Calculated properties

With PBE+D3(BJ), we obtain for S_Se (6-fold site) in Sb4Se3Te3 (P-1, No. 2) (1 in every 9 substituted) an a of 4.143 Å, a length of lattice vector b of 7.170 Å, a unit cell dimension c of 9.976 Å, a mean dopant-site bond length (CN = 6) of 2.950 Å and a relative change in mean atomic volume of -0.681 %.